Calculated properties

| formula | space group | system | method | remark | net magnetic moment μ [Bohr magnetons per atom] |
|---|---|---|---|---|---|
| FeO4V | F222 | - | DFT-PBE | - | 0.00 |
| Al8Fe4Y | I4/mmm | -1.6% biaxial strain parallel to (001) | DFT-PBEsol | - | 0.37 |
| cubic perovskite BaCrO3 | Pm-3m | - | DFT-PBEsol | not the ground state | 0.40 |
| ZnNi3O4 | R-3m | -2% biaxial strain in the (0001) plane | DFT-PBEsol | - | 0.00 |
| B2Li2Ni2O7 | P-31c | - | PBE+U | - | 0.00 |
| F7InMnSr | C2/c | - | DFT-r2SCAN | - | 0.00 |
| Fe2Sn | Cmmm | - | DFT-PBEsol | - | 0.00 |
| Eu3Ir4Pb4 | I-43m | - | PBE+U | - | 1.94 |
| Co4Cu | Cm | - | DFT-PBEsol | - | 1.25 |
| Fe13Mn3 | P4/mmm | - | DFT-PBE | - | 1.87 |
| Co2PdPtNi2 | P3m1 | +0.8% uniaxial strain along [0001] | r2SCAN+rVV10 | - | 1.00 |
| EuCdTi2O6 | Fm-3m | at 12 GPa | DFT-PBEsol | - | 0.68 |
| NaTiS2 | R-3m | on the lattice of NaCrS2 | r2SCAN+rVV10 | - | 0.25 |
| EuHfKO6W | F-43m | - | DFT-HSE06 | - | 0.62 |
| Cl3Mo | - | two-dimensional crystal, biaxial in-plane strain ε = +1.2% | DFT-PBE | - | 0.25 |
| CoCuFePd | Pmmm | - | BLYP | - | 1.22 |